{"compound": "clean copper (111) versus OH-terminated amorphous Ta₂O₅ (4.7 OH/nm²)", "system": "initial uptake of HfCl4 after the inhibitor 3-hexyne (100 Pa; a full layer wherever it stays), precursor gas at 10 Pa", "method": "transition-state theory on optB88-vdW//r²SCAN+rVV10 (no better than guessing on published processes)", "remark": "r2SCAN+rVV10 missed its lab check on sticking probabilities; first steps on ideal surfaces, not a film's selectivity; one patch of a glass that a learned potential made; the limits are for a further step that takes 1 s or no time; the slab has a lower form; this approach missed its lab check on selectivity; uptake on Cu(111) is rough; uptake on Ta2O5 may be too high", "lower limit of log10 of the uptake-rate ratio Cu(111)/Ta₂O₅ at 150 °C": -8.1, "lower limit of log10 of the uptake-rate ratio Cu(111)/Ta₂O₅ at 250 °C": -9.6, "lower limit of log10 of the uptake-rate ratio Cu(111)/Ta₂O₅ at 350 °C": -10.6, "upper estimate of log10 of the uptake rate on Cu(111) relative to Ta₂O₅ at 150 °C": 0.0, "upper estimate of log10 of the uptake rate on Cu(111) relative to Ta₂O₅ at 250 °C": 0.0, "upper estimate of log10 of the uptake rate on Cu(111) relative to Ta₂O₅ at 350 °C": 0.0}